[HSE06 ΔSCF] cation-terminated In0.5Ga0.5As(001)/Al2O3 heterostructure, O atom (bonded to 3 Al at 1.72 to 1.88 Å; 3.5 Å from the defect's centre; 2.8 Å into the amorphous Al2O3 from the interface) at a Ga dangling bond (backed by two As and one O) with added F (charge 0; at the interface) in a stack (remark: atoms' shifts narrowly missed their lab check; one small model of the interface; the alloy is an ordered stand-in): O 1s binding energy shift with respect to the same atom without the defect = -0.25 eV
[HSE06 ΔSCF on r2SCAN geometries] amorphous 1:2:1 indium-gallium-zinc oxide, O atom (neighbours Ga at 1.80 Å (which has 4 O), Ga at 1.89 Å (5 O), Ga at 1.97 Å (5 O)), defect-free, quenched sample 8 (remark: not checked against measurements; a learned potential made the glass): ΔBE(O 1s) relative to the O mean in the defect-free film = 0.22 eV